Computed values

| Formula | Space group | Method | Result |
|---|---|---|---|
| CoO4Sb2 | P42/m | r²SCAN+U | hole mass (in the ab plane) 12 m_e; hole mass (along c) 4.2 m_e |
| C14H18Br4GeN2 | C2/m | r²SCAN+rVV10 | hole mass (along b) 0.59 m_e; hole mass (at 7° from c) 12 m_e |
| Ra3S4Sr | Cmmm | r²SCAN+rVV10 | hole mass (along b) 0.92 m_e; hole mass (along a) 1.1 m_e; hole mass (along c) 1.1 m_e |
| AlCsP2SSe6 | C2 | r²SCAN+rVV10 | hole mass (along b) 0.65 m_e; hole mass (at 11° from [101]) 1.1 m_e; hole mass (at 21° from c) 7.2 m_e |